Relaxed structures from a DFT study of these cases:
- Mo(CO)6 adsorbed on a full inhibitor layer of butanoic acid (bound by nPrCOOH → C4H7O2* + ½ H2; 5.6 per nm²) on bare TiN(100)
- the reaction Mo(CO)6 → Mo(CO)5* + CO* at a full inhibitor layer of butanoic acid (bound by nPrCOOH → C4H7O2* + ½ H2; 5.6 per nm²) on bare TiN(100)
- the reaction [C4H7O2]* + Mo(CO)6 → [C4H7O2]Mo(CO)5* + CO at a full inhibitor layer of butanoic acid (bound by nPrCOOH → C4H7O2* + ½ H2; 5.6 per nm²) on bare TiN(100)
- Mo(CO)6 adsorbed on a full inhibitor layer of butanoic acid (bound by nPrCOOH → C4H7O2* + ½ H2; 5.6 per nm²), less one molecule per cell, on bare TiN(100)
- the reaction Mo(CO)6 → Mo(CO)5* + CO* at a full inhibitor layer of butanoic acid (bound by nPrCOOH → C4H7O2* + ½ H2; 5.6 per nm²), less one molecule per cell, on bare TiN(100)
- the reaction [C4H7O2]* + Mo(CO)6 → [C4H7O2]Mo(CO)5* + CO at a full inhibitor layer of butanoic acid (bound by nPrCOOH → C4H7O2* + ½ H2; 5.6 per nm²), less one molecule per cell, on bare TiN(100)

They can include metastable forms and reference structures, such as a clean host or a free molecule. Learned potentials proposed many of the starting structures, and made any amorphous part.

A slab (C46H70MoN80O26Ti80), relaxed in r2SCAN+rVV10 with the first 80 atoms held:
303
Lattice="13.3585 0 0 0 13.3585 0 0 0 32.5" pbc="T T F"
N 0 0 6
N 6.679 0 6
Ti 4.676 0.668 6
Ti 11.355 0.668 6
N 2.672 1.336 6
N 9.351 1.336 6
Ti 0.668 2.004 6
Ti 7.347 2.004 6
N 5.343 2.672 6
N 12.023 2.672 6
Ti 3.34 3.34 6
Ti 10.019 3.34 6
N 1.336 4.008 6
N 8.015 4.008 6
Ti 6.011 4.676 6
Ti 12.691 4.676 6
N 4.008 5.343 6
N 10.687 5.343 6
Ti 2.004 6.011 6
Ti 8.683 6.011 6
N 0 6.679 6
N 6.679 6.679 6
Ti 4.676 7.347 6
Ti 11.355 7.347 6
N 2.672 8.015 6
N 9.351 8.015 6
Ti 0.668 8.683 6
Ti 7.347 8.683 6
N 5.343 9.351 6
N 12.023 9.351 6
Ti 3.34 10.019 6
Ti 10.019 10.019 6
N 1.336 10.687 6
N 8.015 10.687 6
Ti 6.011 11.355 6
Ti 12.691 11.355 6
N 4.008 12.023 6
N 10.687 12.023 6
Ti 2.004 12.691 6
Ti 8.683 12.691 6
Ti 0 0 8.112
Ti 6.679 0 8.112
N 4.676 0.668 8.112
N 11.355 0.668 8.112
Ti 2.672 1.336 8.112
Ti 9.351 1.336 8.112
N 0.668 2.004 8.112
N 7.347 2.004 8.112
Ti 5.343 2.672 8.112
Ti 12.023 2.672 8.112
N 3.34 3.34 8.112
N 10.019 3.34 8.112
Ti 1.336 4.008 8.112
Ti 8.015 4.008 8.112
N 6.011 4.676 8.112
N 12.691 4.676 8.112
Ti 4.008 5.343 8.112
Ti 10.687 5.343 8.112
N 2.004 6.011 8.112
N 8.683 6.011 8.112
Ti 0 6.679 8.112
Ti 6.679 6.679 8.112
N 4.676 7.347 8.112
N 11.355 7.347 8.112
Ti 2.672 8.015 8.112
Ti 9.351 8.015 8.112
N 0.668 8.683 8.112
N 7.347 8.683 8.112
Ti 5.343 9.351 8.112
Ti 12.023 9.351 8.112
N 3.34 10.019 8.112
N 10.019 10.019 8.112
Ti 1.336 10.687 8.112
Ti 8.015 10.687 8.112
N 6.011 11.355 8.112
N 12.691 11.355 8.112
Ti 4.008 12.023 8.112
Ti 10.687 12.023 8.112
N 2.004 12.691 8.112
N 8.683 12.691 8.112
Ti 4.677 0.663 10.228
Ti 11.353 0.673 10.226
Ti 0.67 2.009 10.229
Ti 7.338 1.992 10.225
Ti 3.343 3.341 10.22
Ti 10.016 3.338 10.217
Ti 6.01 4.67 10.242
Ti 12.697 4.687 10.222
Ti 2.004 6.016 10.224
Ti 8.682 6.006 10.229
Ti 4.687 7.335 10.229
Ti 11.349 7.351 10.225
N 2.676 8.015 10.243
Ti 0.666 8.687 10.217
Ti 7.348 8.679 10.23
Ti 3.343 10.019 10.206
Ti 10.02 10.02 10.238
N 1.335 10.693 10.245
Ti 6.01 11.348 10.226
Ti 12.685 11.358 10.224
N 4.004 12.023 10.249
Ti 1.996 12.702 10.217
Ti 8.69 12.689 10.228
N 13.354 0.006 10.255
N 2.672 1.34 10.257
N 9.347 1.335 10.256
N 5.343 2.668 10.259
N 12.025 2.677 10.252
N 1.337 4.012 10.252
N 8.01 4.001 10.255
N 4.009 5.342 10.262
N 10.688 5.343 10.254
N -0.001 6.688 10.259
N 6.683 6.673 10.265
N 9.349 8.014 10.261
N 5.344 9.344 10.259
N 12.021 9.353 10.256
N 8.017 10.685 10.252
N 10.688 12.024 10.263
N 6.68 13.349 10.263
N 3.34 3.342 12.25
N 10.018 3.338 12.245
N 3.34 10.023 12.231
N 4.684 0.628 12.289
N 11.342 0.703 12.295
N 7.318 1.976 12.295
N 12.719 4.701 12.283
N 8.698 5.976 12.291
N 1.993 6.05 12.29
N 4.692 7.317 12.3
N 11.335 7.337 12.29
Ti 2.672 8.025 12.34
N 0.694 8.703 12.291
N 7.334 8.697 12.299
Ti 1.335 10.691 12.34
N 5.978 11.331 12.295
N 12.704 11.339 12.291
N 1.988 12.724 12.279
N 8.707 12.703 12.302
Ti 0 0.02 12.37
Ti 2.666 1.35 12.373
Ti 9.34 1.346 12.366
N 0.671 2.016 12.355
Ti 5.343 2.653 12.371
Ti 12.025 2.676 12.354
Ti 1.332 4.03 12.357
Ti 8.004 3.992 12.366
N 6.008 4.662 12.376
Ti 4.009 5.335 12.377
Ti 10.69 5.329 12.359
Ti 0.006 6.715 12.379
Ti 6.692 6.667 12.385
Ti 9.348 8.015 12.377
Ti 5.333 9.346 12.371
Ti 12.024 9.355 12.369
N 10.02 10.02 12.364
Ti 8.025 10.68 12.354
Ti 3.991 12.016 12.353
Ti 10.7 12.036 12.382
Ti 6.677 13.322 12.383
O 2.969 8.157 14.327
O 1.63 10.871 14.346
O 7.837 10.938 14.339
O 3.033 1.465 14.374
O 9.175 1.679 14.388
O 5.086 2.375 14.406
O 11.932 3.018 14.371
O 8.176 3.693 14.378
O 1.61 4.217 14.363
O 10.926 5.028 14.386
O 3.653 5.154 14.421
O 7.085 6.764 14.423
O 13.176 7.046 14.434
O 9.093 7.775 14.378
O 4.999 9.119 14.427
O 12.166 9.053 14.373
O 3.643 11.872 14.382
O 11.052 12.219 14.406
O 6.789 12.923 14.424
O 13.06 13.229 14.372
C 4.128 1.754 14.946
C 11.603 4.101 14.928
C 4.038 8.471 14.932
C 2.601 11.419 14.938
C 8.707 2.703 14.961
C 2.629 4.662 14.971
C 8.173 7.121 14.956
C 12.572 8.017 14.978
C 7.239 11.864 14.954
C 12.076 12.699 14.968
H 12.993 4.977 16.14
H 4.774 7.022 16.155
H 4.031 0.207 16.303
C 12.111 4.352 16.317
H 9.31 6.002 16.272
C 4.156 7.912 16.318
H 6.363 1.033 16.408
C 4.256 1.273 16.365
C 8.471 6.704 16.374
C 12.215 7.933 16.442
C 2.483 11.558 16.432
C 7.03 11.643 16.427
C 8.813 2.798 16.461
C 2.571 4.568 16.476
H 11.351 7.258 16.474
H 7.468 9.552 16.524
C 12.171 12.645 16.471
H 13.306 2.598 16.621
H 6.956 5.208 16.554
H 3.166 7.551 16.609
H 11.042 10.844 16.63
H 5.95 11.49 16.558
H 1.99 12.523 16.606
H 10.103 1.115 16.715
H 9.555 3.581 16.665
H 1.983 3.675 16.708
H 4.578 3.86 16.668
H 0.689 10.405 16.7
H 8.861 10.563 16.694
H 13.173 12.277 16.704
H 12.162 0.321 16.831
H 7.868 3.196 16.834
H 1.971 5.419 16.819
H 11.852 8.913 16.755
H 2.155 9.48 16.792
H 3.432 1.71 16.937
H 11.394 4.984 16.852
H 8.872 7.575 16.903
H 3.486 11.645 16.858
H 8.422 0.762 16.959
C 7.817 10.473 16.995
H 10.134 12.278 17.017
H 7.263 12.566 16.96
C 5.593 1.459 17.053
H 11.648 2.43 17.136
C 12.49 3.124 17.125
H 4.385 5.513 17.141
C 7.329 6.058 17.132
H 0.293 6.463 17.061
C 1.709 10.429 17.093
C 11.108 11.804 17.149
C 9.19 1.51 17.164
H 5.835 2.518 17.158
C 3.908 4.538 17.195
H 6.502 6.767 17.199
H 5.833 8.896 17.218
C 13.29 7.433 17.396
H 0.791 8.104 17.364
C 4.769 8.774 17.409
H 4.339 9.778 17.384
C 5.586 0.795 18.425
O 1.561 0.887 18.422
H 5.306 13.099 18.354
H 8.595 4.947 18.507
C 7.747 5.637 18.534
C 7.702 10.409 18.511
C 12.865 3.493 18.554
H 0.408 4.112 18.588
C 1.71 10.559 18.607
C 11.402 11.594 18.627
C 9.355 1.698 18.665
H 3.266 3.161 18.747
C 3.754 4.135 18.654
C 12.759 7.331 18.819
C 4.544 8.156 18.784
H 6.658 10.36 18.833
H 12.33 11.034 18.767
H 6.563 0.844 18.911
H 10.189 2.367 18.893
H 11.914 6.64 18.873
H 5.004 7.167 18.857
H 8.219 9.537 18.92
H 1.24 11.495 18.915
H 12.064 4.061 19.037
H 3.475 8.034 18.984
H 2.731 10.555 19.001
H 8.138 11.301 18.97
H 4.864 1.281 19.088
H 8.458 2.138 19.109
H 6.933 5.137 19.064
H 8.048 6.503 19.131
H 1.166 9.743 19.088
H 10.605 11.037 19.123
H 11.516 12.549 19.15
H 9.545 0.747 19.169
H 13.044 2.605 19.161
H 4.72 4.072 19.159
H 3.142 4.859 19.201
H 12.409 8.303 19.178
C 1.769 0.761 19.54
H 0.167 6.974 19.511
H 4.963 8.776 19.578
O 4.428 11.778 20.865
C 3.59 12.515 21.111
Mo 2.095 0.498 21.545
C 3.487 2.009 21.597
O 13.313 11.482 21.597
C 0.716 12.331 21.562
O 4.269 2.838 21.668
C 0.609 1.859 21.955
O 13.149 2.623 22.176
C 2.39 0.203 23.559
O 2.546 0.034 24.677

A slab (C46H70MoN80O26Ti80), relaxed in r2SCAN+rVV10 with the first 80 atoms held:
303
Lattice="13.3585 0 0 0 13.3585 0 0 0 32.5" pbc="T T F"
N 0 0 6
N 6.679 0 6
Ti 4.676 0.668 6
Ti 11.355 0.668 6
N 2.672 1.336 6
N 9.351 1.336 6
Ti 0.668 2.004 6
Ti 7.347 2.004 6
N 5.343 2.672 6
N 12.023 2.672 6
Ti 3.34 3.34 6
Ti 10.019 3.34 6
N 1.336 4.008 6
N 8.015 4.008 6
Ti 6.011 4.676 6
Ti 12.691 4.676 6
N 4.008 5.343 6
N 10.687 5.343 6
Ti 2.004 6.011 6
Ti 8.683 6.011 6
N 0 6.679 6
N 6.679 6.679 6
Ti 4.676 7.347 6
Ti 11.355 7.347 6
N 2.672 8.015 6
N 9.351 8.015 6
Ti 0.668 8.683 6
Ti 7.347 8.683 6
N 5.343 9.351 6
N 12.023 9.351 6
Ti 3.34 10.019 6
Ti 10.019 10.019 6
N 1.336 10.687 6
N 8.015 10.687 6
Ti 6.011 11.355 6
Ti 12.691 11.355 6
N 4.008 12.023 6
N 10.687 12.023 6
Ti 2.004 12.691 6
Ti 8.683 12.691 6
Ti 0 0 8.112
Ti 6.679 0 8.112
N 4.676 0.668 8.112
N 11.355 0.668 8.112
Ti 2.672 1.336 8.112
Ti 9.351 1.336 8.112
N 0.668 2.004 8.112
N 7.347 2.004 8.112
Ti 5.343 2.672 8.112
Ti 12.023 2.672 8.112
N 3.34 3.34 8.112
N 10.019 3.34 8.112
Ti 1.336 4.008 8.112
Ti 8.015 4.008 8.112
N 6.011 4.676 8.112
N 12.691 4.676 8.112
Ti 4.008 5.343 8.112
Ti 10.687 5.343 8.112
N 2.004 6.011 8.112
N 8.683 6.011 8.112
Ti 0 6.679 8.112
Ti 6.679 6.679 8.112
N 4.676 7.347 8.112
N 11.355 7.347 8.112
Ti 2.672 8.015 8.112
Ti 9.351 8.015 8.112
N 0.668 8.683 8.112
N 7.347 8.683 8.112
Ti 5.343 9.351 8.112
Ti 12.023 9.351 8.112
N 3.34 10.019 8.112
N 10.019 10.019 8.112
Ti 1.336 10.687 8.112
Ti 8.015 10.687 8.112
N 6.011 11.355 8.112
N 12.691 11.355 8.112
Ti 4.008 12.023 8.112
Ti 10.687 12.023 8.112
N 2.004 12.691 8.112
N 8.683 12.691 8.112
Ti 4.676 0.662 10.224
Ti 11.353 0.673 10.227
Ti 0.67 2.01 10.229
Ti 7.341 1.993 10.221
Ti 3.341 3.342 10.216
Ti 10.017 3.339 10.217
N 1.336 4.012 10.25
Ti 6.01 4.671 10.238
Ti 12.696 4.688 10.222
Ti 2.003 6.017 10.226
Ti 8.682 6.007 10.228
Ti 4.686 7.336 10.228
Ti 11.349 7.352 10.226
N 2.675 8.014 10.245
Ti 0.666 8.688 10.22
Ti 7.348 8.68 10.232
Ti 3.343 10.017 10.208
Ti 10.019 10.021 10.241
N 1.335 10.692 10.249
Ti 6.011 11.346 10.226
Ti 12.685 11.357 10.226
N 4.004 12.021 10.248
Ti 1.996 12.7 10.217
Ti 8.692 12.689 10.229
N 13.355 0.006 10.254
N 2.672 1.339 10.256
N 9.348 1.335 10.255
N 5.343 2.668 10.253
N 12.025 2.678 10.254
N 8.011 4.002 10.255
N 4.008 5.342 10.261
N 10.688 5.344 10.253
N 6.683 6.674 10.264
N 13.357 6.688 10.262
N 9.349 8.016 10.263
N 5.344 9.344 10.261
N 12.021 9.354 10.257
N 8.017 10.686 10.256
N 10.689 12.024 10.266
N 6.681 13.349 10.259
N 3.339 3.341 12.242
N 10.018 3.339 12.245
N 3.341 10.019 12.237
N 4.685 0.629 12.281
N 11.343 0.704 12.297
N 7.32 1.978 12.289
N 12.718 4.702 12.282
N 1.992 6.048 12.293
N 8.697 5.976 12.29
N 4.692 7.315 12.297
N 11.334 7.338 12.291
Ti 2.674 8.023 12.346
N 0.695 8.703 12.296
N 7.334 8.699 12.302
Ti 1.337 10.69 12.348
N 5.978 11.331 12.294
N 12.705 11.339 12.294
Ti 3.994 12.013 12.349
N 1.99 12.722 12.279
N 8.708 12.705 12.303
Ti 0.003 0.023 12.367
Ti 2.668 1.348 12.37
Ti 9.341 1.345 12.365
N 0.672 2.016 12.357
Ti 5.344 2.661 12.359
Ti 12.024 2.68 12.358
Ti 1.333 4.024 12.354
Ti 8.005 3.99 12.367
N 6.008 4.662 12.373
Ti 4.008 5.331 12.379
Ti 10.687 5.332 12.356
Ti 0.005 6.715 12.382
Ti 6.689 6.665 12.381
Ti 9.345 8.017 12.382
Ti 5.333 9.341 12.375
Ti 12.024 9.356 12.37
N 10.019 10.022 12.369
Ti 8.022 10.685 12.361
Ti 10.703 12.037 12.389
Ti 6.675 13.329 12.373
O 2.975 8.132 14.341
O 7.82 10.965 14.349
O 3.052 1.446 14.372
O 9.178 1.675 14.386
O 5.087 2.398 14.37
O 11.932 3.038 14.383
O 8.18 3.689 14.384
O 1.605 4.21 14.358
O 10.91 5.041 14.374
O 3.64 5.163 14.417
O 7.071 6.761 14.41
O 13.166 7.049 14.445
O 9.08 7.768 14.388
O 5.001 9.1 14.435
O 12.161 9.057 14.37
O 1.641 10.883 14.361
O 3.659 11.873 14.375
O 11.066 12.227 14.421
O 6.776 12.955 14.411
O 13.073 13.24 14.364
C 4.164 1.73 14.913
C 11.589 4.123 14.928
C 4.035 8.468 14.949
C 2.612 11.444 14.942
C 8.718 2.7 14.963
C 2.586 4.732 14.965
C 8.152 7.117 14.957
C 12.555 8.02 14.981
C 7.225 11.9 14.953
C 12.092 12.716 14.972
H 4.456 0.092 16.115
H 12.912 5.081 16.156
C 4.399 1.173 16.284
C 12.069 4.401 16.322
H 9.295 6.049 16.314
H 4.599 7 16.276
H 6.513 1.263 16.437
C 8.416 6.703 16.382
C 12.175 7.946 16.44
C 4.12 7.982 16.37
C 2.498 11.636 16.431
C 7.015 11.707 16.428
C 8.848 2.794 16.463
C 2.434 4.877 16.456
H 6.984 5.125 16.464
H 11.331 7.245 16.471
C 12.207 12.687 16.474
H 2.173 5.928 16.62
H 7.564 9.648 16.588
H 5.945 11.49 16.553
H 2.009 12.609 16.57
H 10.172 1.135 16.674
H 0.014 2.733 16.679
H 9.574 3.593 16.657
H 3.101 7.783 16.707
H 11.775 8.92 16.726
H 8.899 10.736 16.723
H 11.086 10.888 16.69
H 13.215 12.329 16.697
H 12.201 0.37 16.814
H 1.575 4.279 16.761
H 11.31 4.993 16.845
H 0.707 10.49 16.765
H 3.496 1.333 16.876
H 5.73 2.732 16.95
H 7.902 3.169 16.856
H 4.523 5.067 16.943
H 8.745 7.588 16.939
H 2.177 9.574 16.868
H 3.502 11.741 16.85
H 7.184 12.659 16.936
H 8.508 0.748 16.967
C 5.654 1.643 16.991
C 7.863 10.6 17.03
H 11.71 2.449 17.117
C 12.5 3.201 17.144
H 3.874 3.46 17.135
C 7.274 5.984 17.074
H 0.265 6.521 17.15
H 6.404 6.642 17.101
H 5.919 8.876 17.111
C 1.733 10.532 17.14
H 10.184 12.329 17.066
C 9.267 1.511 17.152
C 11.161 11.858 17.189
C 3.649 4.514 17.292
H 4.499 9.869 17.327
C 13.246 7.503 17.426
H 0.739 8.184 17.37
C 4.863 8.839 17.377
O 1.669 1.167 18.42
C 5.662 1.167 18.437
H 5.562 0.08 18.498
H 8.534 4.937 18.503
C 7.637 5.563 18.491
C 7.752 10.572 18.546
C 9.475 1.692 18.649
C 12.78 3.598 18.588
C 1.761 10.711 18.649
H 0.255 4.302 18.659
C 11.481 11.677 18.665
C 3.404 4.758 18.774
C 12.702 7.466 18.848
C 4.689 8.3 18.792
H 12.404 11.109 18.801
H 10.321 2.35 18.858
H 11.862 6.771 18.927
H 5.088 7.287 18.881
H 6.711 10.49 18.869
H 1.311 11.665 18.935
H 6.578 1.446 18.961
H 4.822 1.604 18.985
H 11.91 4.088 19.035
H 6.831 4.991 18.958
H 3.1 5.792 18.961
H 8.303 9.734 18.979
H 2.789 10.704 19.023
H 8.152 11.494 18.981
H 9.666 0.737 19.143
H 8.597 2.14 19.12
H 7.836 6.433 19.123
H 3.63 8.26 19.063
H 13.018 2.73 19.204
H 2.606 4.11 19.151
H 12.342 8.451 19.157
H 1.213 9.919 19.165
H 10.685 11.144 19.188
H 11.617 12.643 19.162
H 4.299 4.561 19.367
C 1.901 1.036 19.532
H 5.196 8.925 19.529
H 0.106 7.148 19.563
O 4.501 11.955 20.806
C 3.697 12.723 21.067
Mo 2.266 0.764 21.53
C 3.733 2.204 21.551
O 4.56 2.989 21.602
O 0.033 11.837 21.632
C 0.828 12.654 21.582
C 0.854 2.197 21.956
O 0.074 2.999 22.185
C 2.586 0.46 23.539
O 2.76 0.286 24.653

A slab (C42H63MoN80O24Ti80), relaxed in r2SCAN+rVV10 with the first 80 atoms held:
290
Lattice="13.3585 0 0 0 13.3585 0 0 0 32.5" pbc="T T F"
N 0 0 6
N 6.679 0 6
Ti 4.676 0.668 6
Ti 11.355 0.668 6
N 2.672 1.336 6
N 9.351 1.336 6
Ti 0.668 2.004 6
Ti 7.347 2.004 6
N 5.343 2.672 6
N 12.023 2.672 6
Ti 3.34 3.34 6
Ti 10.019 3.34 6
N 1.336 4.008 6
N 8.015 4.008 6
Ti 6.011 4.676 6
Ti 12.691 4.676 6
N 4.008 5.343 6
N 10.687 5.343 6
Ti 2.004 6.011 6
Ti 8.683 6.011 6
N 0 6.679 6
N 6.679 6.679 6
Ti 4.676 7.347 6
Ti 11.355 7.347 6
N 2.672 8.015 6
N 9.351 8.015 6
Ti 0.668 8.683 6
Ti 7.347 8.683 6
N 5.343 9.351 6
N 12.023 9.351 6
Ti 3.34 10.019 6
Ti 10.019 10.019 6
N 1.336 10.687 6
N 8.015 10.687 6
Ti 6.011 11.355 6
Ti 12.691 11.355 6
N 4.008 12.023 6
N 10.687 12.023 6
Ti 2.004 12.691 6
Ti 8.683 12.691 6
Ti 0 0 8.112
Ti 6.679 0 8.112
N 4.676 0.668 8.112
N 11.355 0.668 8.112
Ti 2.672 1.336 8.112
Ti 9.351 1.336 8.112
N 0.668 2.004 8.112
N 7.347 2.004 8.112
Ti 5.343 2.672 8.112
Ti 12.023 2.672 8.112
N 3.34 3.34 8.112
N 10.019 3.34 8.112
Ti 1.336 4.008 8.112
Ti 8.015 4.008 8.112
N 6.011 4.676 8.112
N 12.691 4.676 8.112
Ti 4.008 5.343 8.112
Ti 10.687 5.343 8.112
N 2.004 6.011 8.112
N 8.683 6.011 8.112
Ti 0 6.679 8.112
Ti 6.679 6.679 8.112
N 4.676 7.347 8.112
N 11.355 7.347 8.112
Ti 2.672 8.015 8.112
Ti 9.351 8.015 8.112
N 0.668 8.683 8.112
N 7.347 8.683 8.112
Ti 5.343 9.351 8.112
Ti 12.023 9.351 8.112
N 3.34 10.019 8.112
N 10.019 10.019 8.112
Ti 1.336 10.687 8.112
Ti 8.015 10.687 8.112
N 6.011 11.355 8.112
N 12.691 11.355 8.112
Ti 4.008 12.023 8.112
Ti 10.687 12.023 8.112
N 2.004 12.691 8.112
N 8.683 12.691 8.112
Ti 4.685 0.684 10.218
Ti 11.364 0.675 10.233
Ti 0.668 2.006 10.237
Ti 7.34 1.996 10.225
Ti 3.335 3.334 10.224
Ti 10.017 3.339 10.221
Ti 6.01 4.668 10.242
Ti 12.7 4.687 10.228
Ti 2.009 6.024 10.233
Ti 8.683 6.007 10.23
Ti 4.687 7.337 10.227
Ti 11.348 7.349 10.225
Ti 0.66 8.668 10.217
Ti 7.342 8.679 10.23
N 5.347 9.345 10.249
Ti 3.353 9.991 10.202
Ti 10.013 10.017 10.237
N 1.334 10.691 10.228
Ti 6.033 11.345 10.213
Ti 12.666 11.362 10.216
N 4.004 12.023 10.227
Ti 1.981 12.725 10.22
Ti 8.693 12.695 10.227
N 13.352 0.005 10.262
N 2.671 1.34 10.258
N 9.35 1.337 10.257
N 5.343 2.675 10.258
N 12.027 2.679 10.259
N 1.338 4.013 10.26
N 8.011 4.003 10.258
N 4.009 5.34 10.26
N 10.689 5.343 10.258
N -0.001 6.682 10.26
N 6.683 6.672 10.267
N 2.676 8.012 10.251
N 9.347 8.014 10.261
N 12.018 9.353 10.252
N 8.021 10.686 10.254
N 10.683 12.026 10.258
N 6.682 13.352 10.259
Ti 1.335 10.693 12.198
Ti 3.997 12.023 12.195
N 4.684 0.625 12.285
N 11.346 0.702 12.308
N 7.316 1.977 12.295
N 3.338 3.335 12.256
N 10.021 3.34 12.25
N 12.722 4.701 12.285
N 8.698 5.977 12.294
N 1.994 6.053 12.302
N 4.691 7.327 12.308
N 11.334 7.341 12.289
N 0.695 8.711 12.293
N 7.333 8.702 12.3
N 3.324 10.05 12.284
N 5.977 11.339 12.28
N 12.706 11.333 12.287
N 8.7 12.706 12.307
Ti 13.357 0.003 12.389
Ti 2.664 1.33 12.376
Ti 9.343 1.346 12.366
N 0.673 2.008 12.364
Ti 5.332 2.648 12.372
Ti 12.029 2.676 12.367
Ti 1.343 4.026 12.372
Ti 8.001 3.994 12.371
N 6.009 4.664 12.373
Ti 4.013 5.339 12.371
Ti 10.69 5.33 12.366
Ti 0.008 6.72 12.377
Ti 6.69 6.676 12.389
Ti 2.688 8.03 12.36
Ti 9.346 8.019 12.379
Ti 5.332 9.348 12.355
Ti 12.018 9.356 12.359
N 10.017 10.02 12.361
Ti 8.017 10.689 12.362
Ti 10.693 12.033 12.371
N 2.005 12.682 12.36
Ti 6.681 13.328 12.377
O 3.038 1.394 14.384
O 9.177 1.68 14.381
O 5.044 2.407 14.402
O 11.96 3.037 14.39
O 8.179 3.694 14.387
O 1.633 4.227 14.391
O 10.937 5.037 14.392
O 3.66 5.199 14.38
O 7.079 6.795 14.409
O 13.153 7.06 14.421
O 9.091 7.796 14.383
O 2.973 8.259 14.408
O 12.171 9.083 14.379
O 4.989 9.266 14.389
O 7.816 10.963 14.361
O 11.013 12.177 14.386
O 6.724 12.926 14.435
O 13.054 13.119 14.403
C 11.631 4.125 14.937
C 4.097 1.787 14.959
C 8.725 2.707 14.962
C 2.627 4.768 14.961
C 8.155 7.163 14.959
C 12.577 8.042 14.975
C 3.945 8.844 14.968
C 7.195 11.876 14.971
C 12.059 12.575 14.968
H 3.92 11.285 15.996
H 2.284 10.663 16.068
H 12.911 5.166 16.169
C 12.136 4.406 16.326
C 4.208 1.459 16.426
H 9.269 6.115 16.358
C 8.401 6.786 16.397
C 3.812 9.179 16.428
H 6.942 9.537 16.435
H 3.983 0.39 16.52
H 6.332 1.304 16.496
C 8.878 2.798 16.459
C 2.547 4.917 16.457
H 6.911 5.267 16.479
C 12.38 7.99 16.467
H 10.84 10.689 16.476
C 6.993 11.676 16.455
C 12.16 12.365 16.457
H 10.263 1.18 16.605
H 0.214 2.836 16.558
H 9.577 3.622 16.645
H 1.695 5.581 16.649
H 4.089 6.384 16.605
C 3.265 10.606 16.552
H 13.113 11.849 16.631
H 11.993 7.003 16.72
H 8.529 10.206 16.686
H 5.927 11.825 16.665
H 1.116 7.623 16.755
H 11.633 8.732 16.752
H 8.617 0.74 16.948
H 3.38 1.965 16.937
H 7.925 3.134 16.873
H 2.254 3.948 16.874
H 4.631 4.767 16.926
H 11.34 4.905 16.889
H 8.742 7.681 16.928
H 3.135 8.478 16.917
H 4.794 9.122 16.905
H 12.283 13.35 16.92
H 5.721 2.867 16.986
C 7.48 10.328 16.965
H 10.087 12.177 16.98
H 7.502 12.495 16.975
C 9.362 1.522 17.119
C 5.539 1.792 17.069
H 11.978 2.419 17.129
C 12.708 3.232 17.098
C 3.805 5.458 17.109
C 7.233 6.113 17.092
H 6.382 6.801 17.122
H 0.636 9.276 17.072
C 11.006 11.592 17.069
C 0.333 8.233 17.215
O 1.256 0.673 17.947
C 3.164 11.044 18.004
H 2.848 12.083 18.077
C 5.575 1.353 18.525
C 13.078 3.659 18.513
H 0.493 4.432 18.506
H 8.46 4.996 18.493
C 7.589 5.658 18.501
C 7.312 10.188 18.471
H 4.129 10.953 18.509
C 11.281 11.241 18.524
H 5.444 0.271 18.612
C 9.618 1.689 18.608
C 3.62 5.69 18.601
H 2.444 10.428 18.553
H 12.19 10.641 18.612
C 0.211 7.915 18.698
H 10.405 2.425 18.796
H 2.787 6.372 18.792
H 13.354 6.854 18.849
H 7.691 9.227 18.826
H 6.263 10.258 18.769
H 6.521 1.61 19.005
H 12.212 4.07 19.039
H 6.765 5.113 18.966
H 10.462 10.672 18.968
H 7.853 10.976 19.003
C 1.297 0.523 19.078
H 9.929 0.749 19.068
H 4.774 1.83 19.1
H 8.724 2.034 19.133
H 0.094 2.825 19.108
H 3.402 4.756 19.126
H 4.514 6.124 19.053
H 7.832 6.507 19.146
H 11.428 12.142 19.13
H 1.13 8.15 19.239
H 12.761 8.485 19.161
O 0.397 10.629 20.925
C 0.734 11.718 20.983
O 4.376 12.566 20.975
C 3.31 12.973 21.013
Mo 1.377 0.306 21.117
C 12.791 0.958 21.258
O 11.711 1.317 21.34
C 2.057 2.239 21.256
O 2.435 3.314 21.327
C 1.45 0.139 23.165
O 1.49 0.054 24.302
